According to r2SCAN+rVV10//rev-vdW-DF2, the reaction Ru(C2H5)Cp(CO)2(g) + 2 CH3OH(g) → Ru(s) + 7/2 C2H4(g) + 2 HCHO(g) + 2 CO(g) (remark: this method missed its lab check, putting depositions too far uphill) has an electronic energy change of the reaction, ΔE of 5.42 eV, a Gibbs reaction energy at 200 °C, all gases at 1 bar each of 1.63 eV, a Gibbs reaction energy at 300 °C, all gases at 1 bar each of 0.94 eV and a Gibbs reaction energy at 400 °C, all gases at 1 bar each of 0.26 eV.
At the rev-vdW-DF2 level, the reaction Rh(EtCp)(CO)2(g) + 7 O2(g) → Rh(s) + 7 CO2(g) + 2 CO(g) + 9/2 H2(g) (remark: this method missed its lab check, putting depositions too far uphill) shows an electronic energy change of the reaction, ΔE of -25.81 eV, a Gibbs reaction energy at 200 °C, all gases at 1 bar each of -29.62 eV, a Gibbs reaction energy at 300 °C, all gases at 1 bar each of -30.26 eV and a Gibbs reaction energy at 400 °C, all gases at 1 bar each of -30.92 eV.
According to r2SCAN+rVV10//rev-vdW-DF2, the reaction Ir(cod)Cp(g) + 35/4 CH3OH(g) → Ir(s) + 35/4 CO(g) + 13 CH4(g) (cod: 1,5-cyclooctadiene) (remark: this method missed its lab check, putting depositions too far uphill) has an electronic energy change of the reaction, ΔE of -0.37 eV, a Gibbs reaction energy at 200 °C, all gases at 1 bar each of -9.91 eV, a Gibbs reaction energy at 300 °C, all gases at 1 bar each of -11.61 eV and a Gibbs reaction energy at 400 °C, all gases at 1 bar each of -13.30 eV.
According to rev-vdW-DF2, the reaction Pt(CH3)3Cp(g) + 1/2 Si2H6(g) → PtSi(s) + CpH(g) + 3/2 C2H4(g) + 5/2 H2(g) (remark: this method missed its lab check, putting depositions too far uphill) has an electronic energy change of the reaction, ΔE of -1.37 eV, a Gibbs reaction energy at 200 °C, all gases at 1 bar each of -3.67 eV, a Gibbs reaction energy at 300 °C, all gases at 1 bar each of -4.08 eV and a Gibbs reaction energy at 400 °C, all gases at 1 bar each of -4.49 eV.